SiGe (F-43m) at a substitutional Mn doping level of 7.3×10²⁰ cm⁻³ (Ge-site dopant fraction x = 3.12%), ordered alloy, periodic array of neutral dopants, at the undoped r2SCAN lattice, no spin-orbit coupling / HSE06 on r²SCAN geometries (remark: not checked against measurements) / dopant scattering potential for electrons (rms matrix element times cell volume, between states 0.57 Å⁻¹ apart and 0.04 eV from the band edge) 21 eV Å³
monoclinic HfO2 (space group P21/c), S on O's site next to a vacancy of O, charge -1, spin 1/2, on the O site with 3 Hf at a mean 2.08 Å and the O site with 3 Hf at a mean 2.08 Å, about C1 symmetry, nucleus: Hf with 6 O at 2.03 to 2.30 Å and 1 S at 3.32 Å, 3.87 Å from the atom with the most spin / hybrid DFT (HSE06) (remark: hardly checked against measurements for such a metal; this charge is never the stable one; the orbital term is left out, and may be large; the isotropic part lacks core polarization) / principal ¹⁷⁷Hf hyperfine value (smallest in size) -27.1 MHz / principal ¹⁷⁷Hf hyperfine value (middle in size) -27.6 MHz / principal ¹⁷⁷Hf hyperfine value (largest in size) -30.7 MHz
decomposition of chemisorbed or physisorbed Hf(NH$_3$)Cl$_2$ to surface-bound Hf(NH$_3$)Cl and Cl on Hf/N-terminated HfN(100) / harmonic transition-state theory on optB88-vdW//rev-vdW-DF2 (remark: the same calculation in rev-vdW-DF2 missed its lab check on barriers) / log10 of the forward rate constant in s⁻¹ (200 °C) 2.9 / log10 of the forward rate constant in s⁻¹ (300 °C) 4.6 / log10 of the forward rate constant in s⁻¹ (400 °C) 5.8
amorphous SrTiO$_3$ network, reaction Ti-O + H2 → Ti-H + H-O of one molecule with one Ti-O bond, at one 1.98 Å bond picked for a low transition state, with the attacked Ti bonded to 5 O, and the leaving O to 3 Ti and 1 Sr at angles of 96°, 107° and 156° to the bond, in the product / r²SCAN+rVV10 (remark: a learned potential made the glass; other bonds change too; reducing the cations instead may be far more favourable; the attacked bond doesn't fully break) / distance from the attacked Ti to the leaving O 2.25 Å / distance from the attacked Ti to the molecule's attacking H 2.02 Å / distance from the molecule's attacking H to the transferred H 3.12 Å / distance from the leaving O to the transferred H 0.99 Å
amorphous form of Ga$_2$O$_3$, Ga atom (bonded to 4 O; 3.56 Å from the defect) at interstitial H (charge +1; as a hydroxyl; nearest metals Ga at 2.4 Å, Ga at 2.5 Å, Ga at 2.8 Å, Ga at 3.0 Å and Ga at 3.1 Å) / DFT (r2SCAN) (remark: not checked against measurements; a learned potential made the glass; includes a lasting rearrangement of the glass; without the cell's charged background, about 0.2 eV higher per unit of positive charge; with the core hole its sign may differ) / initial-state Ga 1s binding-energy shift (relative to its element's mean in the defect-free film) 0.05 eV / initial-state Ga 1s binding-energy shift (relative to the same atom without the defect) 0.25 eV
H-covered Ru(0001) (θ = 1 ML, fcc sites), N atom (bonded to 2 C and Si; N-C 1.48 Å, N-Si 1.77 Å) of intact adsorbed SiH2(NEt2)2, coverage 0.63 per nm² / PBEsol ΔSCF on r²SCAN+rVV10 geometries (remark: not checked against measurements; at best metastable, as a reacted form is lower) / core-level N 1s binding-energy shift (relative to N bonded to 2 C and Si in gaseous SiH2(NEt2)2, after adding the adsorbate-free surface's work function) -0.39 eV
gaseous Y(OH)(OiPr)2, name: hydroxodiisopropoxoyttrium / binary-encounter-Bethe (BEB) theory on G0W0 levels//ωB97X-D3(BJ) (remark: not checked against measurements) / total electron-impact ionization cross section at 10 eV 0.114 Å² / total electron-impact ionization cross section at 12 eV 1.11 Å² / total electron-impact ionization cross section at 15 eV 3.95 Å² / total electron-impact ionization cross section at 20 eV 10.2 Å² / total electron-impact ionization cross section at 30 eV 18.9 Å² / total electron-impact ionization cross section at 50 eV 26.5 Å²
indium cluster (n = 6) on a monolayer MoSe$_2$ support, lowest form found, unreacted with the surface / DFT-PBEsol (remark: the same calculation in r2SCAN+rVV10 missed its lab check; a larger cell may hold a lower, longer shape) / binding energy per atom against isolated adatoms (positive if bound) 0.72 eV / energy to detach one atom as an isolated adatom 1.20 eV / binding energy per atom against free atoms (positive if bound) 1.93 eV / energy to split into adsorbed clusters of 4 and 2 atoms 1.51 eV / energy to split into adsorbed clusters of 3 and 3 atoms 2.07 eV
amorphous In-Zn-O with In:Zn = 2:1, In atom (bonded to 5 O and 1 H; to 5 O without the defect; 2.15 Å from the defect) at two interstitial H from a split H2 (charge 0; as one H on metal and a hydroxyl; the metals nearest to either H are Zn at 1.7 Å, In at 2.1 Å, In at 2.6 Å, In at 2.8 Å and In at 2.9 Å) / DFT (r2SCAN) (remark: such values missed their lab check, which had only other elements; a learned potential made the glass) / quadrupole coupling C_Q of ¹¹⁵In 153 MHz / field-gradient asymmetry η 0.57
a Si dangling bond (backed by three Si) near the interface of HfSiO4 on Si(001), 0.5 Å into the Si from interface 2, the lower (001) face of Si against HfSiO4, total charge 0, reaction: Si-F + H2O → Si-OH + HF / r²SCAN+rVV10 + transition-state theory with a kT/h prefactor (remark: one path at one site in one model; an end point may not be fully relaxed; not checked against measurements) / log10 of the zero-point-corrected forward rate per second (at 125 °C) 5.9 / log10 of the zero-point-corrected forward rate per second (at 400 °C) 9.0 / log10 of the zero-point-corrected reverse rate per second (at 125 °C) 5.3 / log10 of the zero-point-corrected reverse rate per second (at 400 °C) 8.6
α-cristobalite SiO2(101) with 4.9 single silanols per nm², band of the symmetric Hf-C stretch of CH bonded to two C and Hf (mixed with the skeletal bend at Hf bonded to five C and three O; one mode per cell) at the reacting site after the step O-Hf(C5H5)(NMe2)(OH)* + H2O → O-Hf(C5H5)(OH)2* + HNMe2 (earlier: HfCp(NMe2)3 binds at O-H and loses NMe2 as HNMe2, then H2O replaces the grafted group's NMe2 with OH, releasing HNMe2), 1.6 nm² cell / rev-vdW-DF2 (remark: such values missed their lab check in r2SCAN+rVV10; the product may have lower forms; less sure, as it couples to atoms that were held) / harmonic wavenumber 294 cm-1
AlSb (aluminum antimonide) (space group #216), Be substituting for Al at the Sb core of a 30° Shockley partial, Burgers vector 1/6⟨112⟩, line along ⟨110⟩, glide plane (111), core structure: glide set, with its core atoms paired along the line, one defect per 17.5 Å of line / DFT (r2SCAN) (remark: this method missed its lab check in Si; includes the potential of a charged line, which depends on the cell) / binding energy to the dislocation (positive if they attract, Fermi level 0.14 eV above the valence band) 0.25 eV / binding energy to the dislocation (positive if they attract, Fermi level 0.78 eV above the valence band) 0.25 eV
4H-SiC, complex formed by a silicon antisite on the carbon site and oxygen in an interstitial position (Si$_\text{C}$–O$_\text{i}$), on the hexagonal site of C, net spin 0 μB at charge +2 and 1 μB at charge +1, in a metastable form at charge +1 / DFT (r2SCAN) (remark: one charge is never the lowest (negative U); this method missed its lab check) / transition level above valence band (+2/+1) 1.23 eV / transition level below conduction band (+2/+1) 1.37 eV
As solute at the Σ19 (116)/[1$\bar{1}$0] symmetrical tilt grain boundary of bcc Mo, most stable site, one solute atom per 0.61 nm² / DFT (r2SCAN) / shortest As-Mo distance from the solute 2.56 Å / Bader charge of the As solute -1.00 e / Voronoi volume of the As solute 14.4 Å³
amorphous form of In$_2$O$_3$, In atom (bonded to 6 O at 2.09 to 2.34 Å), defect-free, quenched sample 6 / DFT (r2SCAN) (remark: such values missed their lab check, which had only other elements; a learned potential made the glass) / quadrupole coupling C_Q of ¹¹⁵In 162 MHz / field-gradient asymmetry η 0.70
bare TiN(100), surface Ti atom (bonded to 5 N, and to Si of the adsorbate; level with the adsorbate-free surface's top heavy atom) beside the adsorbed product of the step SiH3(NiPr2) → SiH3* + NiPr2*, coverage 0.86 per nm² / r²SCAN+rVV10 (remark: the product may have lower forms) / shortest bond length Ti-N 2.12 Å / longest bond length Ti-N 2.15 Å / bond length Ti-Si (to the adsorbate) 2.64 Å
BN (space group #216), titanium-on-boron substitution (Ti$_\text{B}$), net spin 1 μB at charge 0 and 2 μB at charge -1 / DFT (r2SCAN) / mass-weighted displacement ΔQ between the charge states (0/-1) 0.57 amu^½ Å / largest displacement of an atom between the charge states (0/-1) 0.06 Å
a single Mg adatom at a close-packed step of Rh(100) / transition-state theory on r²SCAN+rVV10 with PBEsol's prefactor (remark: this method missed its lab check on barriers; the program warned about an electronic state; the slab's magnetism may be an artefact) / rate per path of hopping on the terrace (25 °C) 3100 s⁻¹ / rate per path of hopping on the terrace (100 °C) 220000 s⁻¹ / rate per path of hopping on the terrace (250 °C) 2.8e+07 s⁻¹ / rate per path of hopping on the terrace (400 °C) 4e+08 s⁻¹
HfCp2Me2 adsorbed on bare θ-TaN(0001), ending in Ta, coverage 1.12 per nm², intact / vdW-DF2 (remark: the same calculation in r2SCAN+rVV10 missed its lab check; partly dissociated, with a bond stretched by over 18%; the surface is metastable, as it has a lower form; at best metastable, as a reacted form is lower in r2SCAN+rVV10) / adsorption energy (negative if bound) -0.12 eV
α-Al2O3 (space group R-3c), N on O's site, net spin 0 μB at charge +3 and 1 μB at charge +2 / DD-r²SCAN (remark: it has rearranged away from the named sites) / transition level above valence band (+3/+2) 1.81 eV / transition level below conduction band (+3/+2) 8.34 eV
decomposition of Si$_3$H$_8$* to SiH$_3$SiH$_2$SiH$_2$* + H* over Ni/Si-terminated NiSi(111) in the presence of coadsorbed CH$_2$CHCH$_2$ (1.7 nm⁻²), 1.16 nm² cell / rev-vdW-DF2 (remark: this method missed its lab check on clean surfaces' barriers; the saddle has no imaginary mode on a rigid slab; the saddle is mainly another motion than the bond's breaking) / activation barrier from the adsorbed reactant 0.11 eV / reverse activation barrier from the separately adsorbed products 1.34 eV
hydroxyl-covered monoclinic ZrO$_2$($\bar{1}$11) with a bridging OH density of 4.5 × 10¹⁴ cm⁻², I atom (bonded to Si, and to Zr of the surface; accepting 2 H bonds from O) of intact adsorbed SiH2I2, coverage 0.75 per nm² / PBEsol ΔSCF on r²SCAN+rVV10 geometries (remark: not checked against measurements; at best metastable, as a reacted form is lower; a bond of the surface opens) / core-level I 3d5/2 binding-energy shift (relative to I bonded to Si in gaseous SiH2I2) -2.94 eV
GaAs (gallium arsenide) (space group #216), ordered B-for-Ga substitution (1 per 8 Ga sites), neutral Ga7BAs8 cell of symmetry F-43m, in tension along [111], other stresses relaxed / RPBE (remark: the structure may change to another form before the highest stress) / true tensile stress (at 17.3% tensile strain) 7.97 GPa / true tensile stress (at 18.8% tensile strain) 7.89 GPa / true tensile stress (at 21.2% tensile strain) 7.40 GPa
amorphous Ga-Zn oxide (Ga:Zn = 5:1), O atom (of those within 4 Å) whose 1s level changes most at an O vacancy holding one H (charge -1; with two electrons trapped on metals) / r²SCAN ΔSCF (remark: not checked against measurements; a learned potential made the glass; without the cell's charged background, about 0.2 eV higher per unit of positive charge; some sites include a lasting rearrangement of the glass) / core-level O 1s binding-energy shift (relative to its element's mean in the defect-free film, mean over 27 sites) -0.46 eV / core-level O 1s binding-energy shift (relative to its element's mean in the defect-free film, lowest of 27 sites) -1.60 eV / core-level O 1s binding-energy shift (relative to its element's mean in the defect-free film, highest of 27 sites) 0.43 eV / core-level O 1s binding-energy shift (relative to its element's mean in the defect-free film, mean over the 4 sites where it's bonded to 2 Ga) -1.16 eV / core-level O 1s binding-energy shift (relative to its element's mean in the defect-free film, mean over the 4 sites where it's bonded to 2 Ga and 1 Zn) -0.65 eV / core-level O 1s binding-energy shift (relative to its element's mean in the defect-free film, mean over the 15 sites where it's bonded to 3 Ga) -0.31 eV